DFT results

[HSE] tetragonal NbHfAlO6 in P42nm: length of lattice vector a = 4.657 Å, c lattice constant = 9.113 Å, theoretical density = 6.628 g/cm3, average nearest-neighbour interatomic distance = 1.941 Å, shortest interatomic distance = 1.905 Å
[HSE] orthorhombic Bi2OS2 in Ibam: length of lattice vector a = 6.876 Å, unit-cell parameter b = 11.38 Å, c lattice constant = 5.711 Å
[r²SCAN] tetragonal Al3ZnBa in I4mm: length of lattice vector a = 4.449 Å, c lattice constant = 11.48 Å
[r²SCAN] tetragonal AlRu2W in P4/mmm: length of lattice vector a = 2.990 Å, c lattice constant = 6.265 Å, theoretical density = 12.24 g/cm3, average nearest-neighbour interatomic distance = 2.611 Å, shortest interatomic distance = 2.591 Å
[r²SCAN] tetragonal Al6Ga2Sr in P4/mmm, Ge_Al (site 2 of 3), 1 out of 24: length of lattice vector a = 4.149 Å, c lattice constant = 9.800 Å, average bond length at the dopant site (12 nearest neighbors) = 2.908 Å, ΔV_atom/V_atom = 0.261 %
[r²SCAN] Mg2TiAu3 in P4/mmm: length of lattice vector a = 3.155 Å, c lattice constant = 10.46 Å, theoretical density = 10.96 g/cm3, average nearest-neighbour interatomic distance = 2.828 Å, shortest interatomic distance = 2.823 Å
[r²SCAN] trigonal ordered GaAs0.5Sb0.5 in P3m1: length of lattice vector a = 4.170 Å, c lattice constant = 13.73 Å
[r²SCAN] monoclinic BiCoLa2Ca in P2/m, Ba_La, 1 out of 12: length of lattice vector a = 5.107 Å, unit-cell parameter b = 5.179 Å, c lattice constant = 5.591 Å, average bond length at the dopant site (2 nearest neighbors) = 2.866 Å, ΔV_atom/V_atom = 1.397 %